First-principles data

With r²SCAN+rVV10, we obtain for polar o-ZrO2 with 3.12% of the cations replaced by Zn and 1.56% of the O sites left vacant as compensation (epitaxial constraint: polar phase (111), biaxial strain -2%, orientation of lowest energy for this phase, 1 SQS, Zr31ZnO63) (remark: not checked against measurements) an energy relative to the polar Pca21 film of 0.0 meV per formula unit.